Calculated properties

* Ca5Pd (P-62m, no. 189): DFT (r2SCAN) lowest optical phonon frequency at Γ (imaginary shown as negative) -41.92 cm^-1
* Al5P3O3 (Pmm2, no. 25): DFT (PBEsol) lowest optical phonon frequency at Γ (imaginary shown as negative) 86.11 cm^-1
* BaTa2As2O11 (R-3m, no. 166), +1.2% biaxial strain in the (11-20) plane: DFT (r2SCAN) lowest optical phonon frequency at Γ (imaginary shown as negative) -71.62 cm^-1, average electronic part of the relative permittivity 3.569, orientationally averaged refractive index in the long-wavelength limit 1.889
* Ag2RuBr6 (R-3, no. 148): rVV10 lowest optical phonon frequency at Γ (imaginary shown as negative) 29.97 cm^-1
* Cu2HgZrSe2Te2 (Fmm2, no. 42): PET-OMAD-S (machine-learned potential) lowest optical phonon frequency at Γ (imaginary shown as negative) 26.12 cm^-1
* In5NP3As (Imm2, no. 44): DFT (r2SCAN) lowest optical phonon frequency at Γ (imaginary shown as negative) 46.75 cm^-1, directionally averaged lattice thermal conductivity κL at 300 K 17.30 W/m-K, mean κ_lat of the monoisotopic crystal at T = 300 K 17.33 W/m-K
* CaTl2SnSe4 (I-42m, no. 121): PBE0-1/3 lowest optical phonon frequency at Γ (imaginary shown as negative) 21.39 cm^-1
* TiAu5 (Cmmm, no. 65), at 10 GPa: CHGNet 0.3.0 (machine-learned potential) lowest optical phonon frequency at Γ (imaginary shown as negative) 50.74 cm^-1